zinc monoxide (ZnO), temperature: 300, grain: 20 by r2SCAN => κ_L along the highest-κ direction at room temperature (r2SCAN, BTE) 53.39 W/(m K), isotopically pure average lattice thermal conductivity at room temperature (r2SCAN, BTE) 53.23 W/(m K), four-phonon contribution to the total scattering rate of heat-carrying phonons at room temperature (BTE, r2SCAN) 14.5 %, cutoff MFP giving half of the total lattice thermal conductivity at room temperature by the BTE with the r2SCAN meta-GGA 119.1 nm, lattice contribution to the thermal conductivity along a at room temperature (Boltzmann transport, r2SCAN functional) 45.36 W/(m K), lattice contribution to the thermal conductivity along b at room temperature (Boltzmann transport, r2SCAN meta-GGA) 45.36 W/(m K) [experimental value: thermal conductivity 60 W/(m K) (wurtzite, in the basal plane)]